Calculated properties

Calculations on As_{Ga} in ZnInGaO₄ (indium gallium zinc oxide) (R3m, #160) (ordered structure, +2 charge state) with HSE (remark: its small supercell probably lowers the symmetry) yield a smallest eigenvalue of the on-site force-constant matrix of As of 32.0 eV/Å², an intermediate principal on-site spring constant k_mid of arsenic of 44.4 eV/Å² and an on-site IFC of As (stiffest axis) of 44.4 eV/Å².
With r²SCAN, we obtain for an O atom (bonded to 2 In and 2 Zn; 2.77 Å from the defect) at an O vacancy holding two H (charge 0; as two H on metals; the missing O was bonded to 4 In; nearest metals In at 1.9 Å, In at 2.2 Å, In at 2.4 Å, In at 2.4 Å and Ga at 3.4 Å) in amorphous indium gallium zinc oxide with an atomic ratio of In:Ga:Zn = 3:1:2 (remark: not checked against measurements; a learned potential made the glass; with the core hole its sign may differ) a ΔEB(O 1s, initial state) with respect to the pristine-film O average of 0.39 eV and a defect-induced initial-state shift in the O 1s binding energy of the same atom of 0.07 eV.